{"compound": "Nb(CH3)3Cl2(ads) → Nb(CH2)(CH3)2Cl2(ads) + H(ads) on Si-terminated NbSi2(10-12), CH3-precovered at 6.5 nm⁻²", "system": "in-plane cell area 1.53 nm²", "method": "RPBE//rev-vdW-DF2", "remark": "the barrier may be far too high, as the path may not begin at the reactant's lowest pose; the saddle has no imaginary mode on a rigid slab; the surface itself rearranges; the layer rearranges into a higher form than its reference, and a lower one may exist; may include a further rebuilding of the surface", "apparent activation energy relative to the gas-phase reactant [eV]": 3.50}
{"compound": "a single W adatom on Cu(100) with a quarter monolayer of N", "method": "DFT-PBEsol", "remark": "not checked against measurements; the adatom is metastable, as it's lower once it enters or rearranges the surface; the added element's arrangement is assumed", "Ed (hopping, easiest direction) [eV]": 1.644}
{"compound": "clean TaC(100) surface with an adsorbed Nb_4 cluster", "system": "before reaction with the surface", "method": "DFT-PBEsol", "remark": "the same calculation in r2SCAN+rVV10 missed its lab check", "heaped or upright minus flat-lying energy difference [eV]": 3.45}
{"compound": "alpha-Al2O3", "space_group": "R-3c", "system": "C on Al's site, net spin 1 μB at charge +2 and 0 μB at charge +1", "method": "DD-r2SCAN", "remark": "such values missed their lab check", "luminescence band width at 0 K for capture of an electron by the defect with charge +2 [eV]": 0.82}
{"compound": "interstitial Sn in amorphous LaAlO3", "system": "net charge 0, mean of per-cell minimum-energy sites", "method": "DFT (r2SCAN)", "remark": "a learned potential made the glass", "Bader charge on the Sn atom [e]": 0.24, "M_tot [μ_B]": 0.0}
{"compound": "polar orthorhombic HfO2", "space_group": "Pca21", "system": "Sr_Hf–Ta_Hf, charge 0, spin 1/2, about C1 symmetry, nucleus: Hf with 7 O at 2.03 to 2.27 Å, 4.0 Å from the atom with the most spin", "method": "hybrid DFT (HSE06)", "remark": "this charge is never the stable one; the electron may be partly the host's own", "net spin within the atom's Voronoi cell [electrons]": 0.008, "atomic p spin population ρp (PAW sphere) [electrons]": 0.002, "atomic d spin population ρd (PAW sphere) [electrons]": 0.004}
{"compound": "H_fcc/Ru(0001) at θ_H = 1", "system": "Hf atom (in a molecule with no bond to the surface; bonded to 4 O) of intact adsorbed Hf(OMe)4, adsorbed at an areal density of 0.99/nm²", "method": "RPBE ΔSCF on r2SCAN+rVV10 geometries", "remark": "not checked against measurements; the hole is probably overscreened in this small cell; less sure for a transition metal in a compound", "core-level Hf 4f7/2 binding-energy shift (relative to Hf bonded to 4 O in gaseous Hf(OMe)4, after adding the adsorbate-free surface's work function) [eV]": -0.45}
{"compound": "PF2O* → PFO* + F* on Rh(100)", "method": "rev-vdW-DF2", "remark": "not checked against measurements", "ΔE_rxn (species adsorbed separately) [eV]": 0.08}
{"compound": "amorphous Ga2O3", "system": "O atom (bonded to 3 Ga; 3.68 Å from the defect) at an O vacancy holding one H (charge -1; as H on metal; the missing O was bonded to 3 Ga; nearest metals Ga at 1.4 Å, Ga at 1.5 Å, Ga at 2.6 Å, Ga at 2.8 Å and Ga at 3.4 Å)", "method": "DFT (r2SCAN)", "remark": "not checked against measurements; a learned potential made the glass; the structure isn't a minimum in HSE06; metals trap two of the electrons; without the cell's charged background, about 0.2 eV higher per unit of positive charge; with the core hole its sign may differ", "initial-state O 1s core-level shift (CLS) from the mean O binding energy in the defect-free film [eV]": -0.67, "defect-induced initial-state shift in the O 1s binding energy of the same atom [eV]": -0.02}
{"compound": "individual Ni atom on the (110) surface of Al", "method": "transition-state theory on RPBE with r2SCAN+rVV10's prefactor", "remark": "the same calculation in r2SCAN+rVV10 missed its lab check on barriers; the adatom is metastable, as it's lower once it enters or rearranges the surface; the prefactor is assumed, and may be tenfold off", "atomic exchange rate per path, adatom with surface atom, at 25 °C [s⁻¹]": 49000, "atomic exchange rate per path, adatom with surface atom, at 100 °C [s⁻¹]": 1.9e+06, "atomic exchange rate per path, adatom with surface atom, at 250 °C [s⁻¹]": 1.3e+08, "atomic exchange rate per path, adatom with surface atom, at 400 °C [s⁻¹]": 1.3e+09}
{"compound": "amorphous In-Ga-Zn oxide (In:Ga:Zn = 10:1:1)", "system": "In atom (bonded to 5 O; 3.81 Å from the defect) at an O vacancy holding one H (charge -1; as H on metal; the missing O was bonded to 2 In and 1 Ga; nearest metals In at 1.6 Å, In at 2.1 Å, Ga at 2.4 Å, Zn at 3.6 Å and In at 3.9 Å)", "method": "HSE06 on r2SCAN geometries", "remark": "such values missed their lab check, which had only other elements; a learned potential made the glass; it may ionize in a larger cell; metals trap two of the electrons, and in HSE06 such forms are almost never as stable as charge +1", "¹¹⁵In quadrupole coupling C_Q (eQV_zz/h) [MHz]": 248}
{"compound": "tungsten carbide WC", "space_group": "P-6m2", "system": "F_i defect, ground-state configuration, F adjacent to 3 W and 6 C", "method": "DFT (r2SCAN)", "d_min(F-W) [angstrom]": 1.90, "d_min(F-C) [angstrom]": 2.30, "distance from F to the nearest ideal W lattice site [angstrom]": 1.68}
{"compound": "a-In–Ga–Zn–O with cation ratio In:Ga:Zn = 3:1:2", "system": "O atom (bonded to 1 In, 1 Ga and 2 Zn; 3.45 Å from the defect) at an O vacancy with one H 2.3 Å away (charge -1; as H on metal; the missing O was bonded to 3 In and 1 Ga; the metals nearest to the vacant site are Ga at 1.8 Å, In at 2.1 Å, In at 2.3 Å, In at 2.7 Å and Zn at 3.0 Å)", "method": "DFT (r2SCAN)", "remark": "not checked against measurements; a learned potential made the glass; the structure isn't a minimum in HSE06; it may ionize in a larger cell; metals trap two of the electrons, and in HSE06 such forms are almost never as stable as charge +1; without the cell's charged background, about 0.2 eV higher per unit of positive charge; with the core hole its sign may differ", "initial-state O 1s core-level shift (CLS) from the mean O binding energy in the defect-free film [eV]": -0.41, "defect-induced initial-state shift in the O 1s binding energy of the same atom [eV]": -0.21}
{"compound": "In-Ga-O in the amorphous phase (In:Ga at. ratio 3:1)", "system": "O atom (neighbours Ga at 1.88 Å (which has 4 O), Ga at 2.15 Å (6 O), In at 2.18 Å (6 O), In at 2.38 Å (6 O)), defect-free, melt-quenched sample 5, broadened by 1 eV, energy scale aligned to the experimental peak of ZnO", "method": "r2SCAN with a full core hole", "remark": "such values missed their lab check; a learned potential made the glass", "O K-edge absorption onset at a cross section of 0.25 Mb [eV]": 532.08, "O K-edge XAS centroid (528–548 eV) [eV]": 538.28, "energy of the 1st of 3 peaks in the oxygen K-edge X-ray absorption spectrum [eV]": 534.7, "O K-edge XAS peak position (peak 2 of 3) [eV]": 538.4, "E_peak (O K-edge absorption, peak 3 of 3) [eV]": 541.0}
{"compound": "Ru/o-HfO2/Ru stack in short circuit ((111)-oriented Pca2_1 film, (0001)-oriented metal)", "system": "6 cation planes thick, hcp Ru strained to fit the film, abrupt single-domain model, polarization counted from cubic fluorite, with 1/2 O added for each outermost cation at its top interface, polarized toward the top interface", "method": "r2SCAN+rVV10", "remark": "not checked against measurements", "polarisation perpendicular to the film for its central atomic structure at E = 0, relative to Fm-3m fluorite [μC cm⁻²]": 38.5, "electric displacement field at the center of the film [μC cm⁻²]": 40.2, "relative change in out-of-plane lattice spacing from bulk to film center at the same in-plane lattice [%]": -0.1, "bulk value of the average out-of-plane cation–anion polar shift [angstrom]": 0.17}
{"compound": "β-Si3N4(0001) with 6.0 NH2 and 6.0 NH per nm²", "system": "O atom (in a molecule with no bond to the surface; bonded to H and C; accepting an H bond from N, donating an H bond to N) of intact adsorbed tBuCOOH, coverage 0.67 per nm²", "method": "PBEsol ΔSCF on r2SCAN+rVV10 geometries", "remark": "not checked against measurements", "core-level O 1s binding-energy shift (relative to O bonded to H and C in gaseous tBuCOOH) [eV]": -3.21}